Computed values

A Bi dopant on a Te site in trigonal TaW<sub>3</sub>Se<sub>7</sub>Te (P3m1) (sublattice concentration 1/4) was studied in BEEF-vdW, where its density of states within about 0.4 eV of the Fermi level equals 0.189 states/eV per atom.
PtCuZn3Sn2 (P63/mmc) was studied in r2SCAN, where its density of states within about 0.4 eV of the Fermi level equals 0.247 states/eV per atom.
Within SevenNet-l3i5 (machine-learned potential), triclinic Ag<sub>5</sub>In<sub>2</sub>Sn<sub>2</sub>(001) surface (P-1) (film thickness 11.2 Å) is found to have a surface energy of 0.50 J/m².
Neutral antisite Ti on the Mn sublattice in monoclinic TiMnO<sub>4</sub> (P2<sub>1</sub>/c) (36-atom cell, μ<sub>i</sub> = μ<sub>i</sub>(pure element)) was studied in BEEF-vdW (remark: doubtful: it includes the strain energy of another functional's geometry), where its defect formation energy equals -3.84 eV.
A K dopant on a Sr site in cubic BaSr<sub>2</sub>O (Fd-3m) (sublattice concentration 1/16) was studied in r2SCAN (remark: doubtful: the cells may be in different spin or electronic states, so their differences needn't come from the stated change), where its substitution energy equals 0.43 eV.
ilmenite-type NiTiO<sub>3</sub> was studied in PBEsol+DMFT (remark: not the ground state), where its largest lasting moment of a d shell in the paramagnet equals 1.855 μB and its largest instantaneous moment of a d shell equals 1.898 μB.
A thin film exposing the (11-20) face of CaLa<sub>2</sub>P (slab thickness of about 8 Å, indexed in the ordered cell, Ca atoms nearest the surface replaced with Mg) was studied in r2SCAN, where its density of states within about 0.2 eV of the Fermi level equals 1.173 states/eV per atom.
tetragonal FeCoGa(100) surface (I4mm) (film thickness 4.3 Å) was studied in HSE06, where its net moment equals 1.68 μB per atom.